First-principles data

SrCaTi2O6 [#44]
functional: DFT-r2SCAN
volume: 11.6 Å³ per atom

Cd5MgS4Te2 [#25]
functional: PET-OMAD-S (machine-learned potential)
volume: 27.3 Å³ per atom

SrBi2O4 [C2/m]
functional: HSE06+D3(BJ)
volume: 17.2 Å³ per atom

Li2PbGeS3Se [#8], +1% biaxial strain parallel to (010)
functional: DFT-PBEsol
volume: 21.2 Å³ per atom

HfFeCoGa [F-43m]
functional: DFT-PBEsol
volume: 13.0 Å³ per atom

NaLaSSe [#160]
functional: PET-OMat-S (machine-learned potential)
volume: 27.4 Å³ per atom

HfSiC2 [Pmc21]
functional: DFT-HSE06
volume: 12.6 Å³ per atom

Sc2InYN4 [#166]
functional: optB86b-vdW
volume: 12.5 Å³ per atom